Computed values

Within r2SCAN+rVV10, ZnBiO₂Cl (space group P2₁/m, no. 11) is found to have a minimum Zn–O interatomic distance of 1.97 Å, a minimum Bi–O interatomic distance of 2.12 Å and a minimum Zn–Cl interatomic distance of 2.30 Å.
Within r2SCAN+rVV10, TiYCsSe₄ (space group P2₁/m, no. 11) is found to have a minimum Ti–Se interatomic distance of 2.33 Å, a minimum Y–Se interatomic distance of 2.89 Å and a minimum Cs–Se interatomic distance of 3.46 Å.